| compound | symmetry | functional | result |
|---|---|---|---|
| SrNiSi2 | No. 166 | r²SCAN | mean atoms-in-molecules (AIM) basin volume for Sr 19.4 Å3; mean atoms-in-molecules (AIM) basin volume for Ni 16.2 Å3; mean atoms-in-molecules (AIM) basin volume for Si 20.1 Å3 |
| Ta3CoGa2C | No. 227 | r²SCAN | mean atoms-in-molecules (AIM) basin volume for Ta 14.0 Å3; mean atoms-in-molecules (AIM) basin volume for Co 13.7 Å3; mean atoms-in-molecules (AIM) basin volume for Ga 14.2 Å3; mean atoms-in-molecules (AIM) basin volume for C 10.9 Å3 |
| NaAg3O2 | No. 72 | r²SCAN | mean atoms-in-molecules (AIM) basin volume for Na 7.9 Å3; mean atoms-in-molecules (AIM) basin volume for Ag 20.3 Å3; mean atoms-in-molecules (AIM) basin volume for O 13.1 Å3 |
| Rb3Y2ThS6 | No. 12 | r2SCAN+rVV10 | mean atoms-in-molecules (AIM) basin volume for Rb 27.1 Å3; mean atoms-in-molecules (AIM) basin volume for Y 15.1 Å3; mean atoms-in-molecules (AIM) basin volume for Th 21.6 Å3; mean atoms-in-molecules (AIM) basin volume for S 32.5 Å3 |